Simulation summary

low-density non-crystalline InGaZnO4 (mass density 4.75 g/cm³), O atom (bonded to 2 Ga and 1 Zn; 2.82 Å from the defect) at interstitial H (charge +1; as a hydroxyl; nearest metals Ga at 2.4 Å, Zn at 2.5 Å, Zn at 2.7 Å, Zn at 2.7 Å and Zn at 3.2 Å)
functional: r2SCAN meta-GGA
remark: such values missed their lab check; a learned potential made the glass
quadrupole coupling C_Q of ¹⁷O: 4.99 MHz
field-gradient asymmetry η: 0.39